Simulation summary

ordered InP0.4Sb0.6 (I-4m2, tetragonal) was studied in r²SCAN (remark: without LO-TO splitting), where its highest Γ-point phonon frequency equals 292 cm⁻¹.